Compound & Space group & System & Method & Remark & Signed birefringence (n$_{ε}$ − n$_{ω}$) \\
\hline
Mg$_{3}$Zn$_{4}$S$_{7}$ & R3m, No. 160 & - & DFT (PBEsol) & - & -0.048 \\
TaNO & I41md & -0.75% biaxial strain in the (001) plane & DFT (r2SCAN) & doubtful: two programs disagree under PBEsol & -0.052 \\
HfTi$_{3}$Rh$_{4}$As$_{4}$ & P$\bar{4}$3m, No. 215 & - & DFT (PBEsol) & - & 0.000 \\
HfZrGe$_{2}$O$_{8}$ & I$\bar{4}$, No. 82 & - & DFT (PBEsol) & - & -0.063 \\
MgGeN2 & I-42d & - & DFT (PBEsol) & - & 0.091 \\
BaSrInAsO$_{6}$ & F$\bar{4}$3m, No. 216 & - & r²SCAN+D3(BJ)-ATM & - & 0.000 \\
Ca$_{2}$SiGeO$_{6}$ & Fm$\bar{3}$m, No. 225 & using the Sr$_{2}$SiGeO$_{6}$ cell parameters & DFT-LDA & - & 0.000 \\
MgHfO$_{3}$ (magnesium hafnate) & R$\bar{3}$, No. 148 & - & DFT (PBEsol) & - & -0.151 \\
HfGeO$_{4}$ (hafnium germanate) & I4$_{1}$/amd, No. 141 & - & DFT (PBEsol) & - & 0.126 \\
cubic hafnium(IV) nitride & I$\bar{4}$3d, No. 220 & - & DFT (PBEsol) & - & 0.000 \\
MgBe$_{3}$Se$_{4}$ & P$\bar{4}$3m, No. 215 & - & DFT-LDA & - & 0.000 \\
K$_{2}$MgZnF$_{6}$ & Fm$\bar{3}$m, No. 225 & - & DFT (PBEsol) & - & 0.000 \\